| Crystal | Theory | Remark | Result | lab value |
|---|---|---|---|---|
| Mo(110)/BaWO4(101) (scheelite structure) | r²SCAN+rVV10 | this method failed a lab check: a work of adhesion's change between two substrates | reversible work per unit area to separate the interface into two free surfaces 0.680 J/m2; work of adhesion W_ad (at most 2γ_metal) 0.675 J/m2; wetting angle 143 deg | - |
| Ni(111)/ZrO2(100) (polar orthorhombic hafnia structure) | r²SCAN+rVV10 | this method failed a lab check: a work of adhesion's change between two substrates | reversible work per unit area to separate the interface into two free surfaces 1.47 J/m2; work of adhesion W_ad (at most 2γ_metal) 1.47 J/m2; wetting angle 114 deg | Ni on ZrO2: work of adhesion = 0.9 J/m² (liquid metal) |
| In0.125Al0.875As0.375Sb0.625/Al0.1875Ga0.8125As0.625Sb0.375 interface on InP(001) | HSE06+SOC | - | conduction band offset E_c(Al0.1875Ga0.8125As0.625Sb0.375) − E_c(In0.125Al0.875As0.375Sb0.625) -0.364 eV; valence band offset E_v(In0.125Al0.875As0.375Sb0.625) − E_v(Al0.1875Ga0.8125As0.625Sb0.375) -0.0819 eV; computed E_g(In0.125Al0.875As0.375Sb0.625) 1.34 eV; computed E_g(Al0.1875Ga0.8125As0.625Sb0.375) 0.893 eV | - |
| WSe2 on ZrNI | r²SCAN+rVV10 | - | binding energy between the layers 16.1 meV/Å²; vdW gap width 3.70 Å; interfacial dipole 0.0546 eV | - |